Simulation summary

formula	symmetry	theory	remark	B/G	speed of longitudinal sound waves [km s⁻¹]	shear wave velocity [km s⁻¹]	Debye velocity [km s⁻¹]	T_Debye [K]	minimum phonon thermal conductivity [W/m-K]
LaNi5P2	Immm	r²SCAN	metallic, and in good metals electrons carry most of the heat	2.73	5.50	2.73	3.06	383	1.1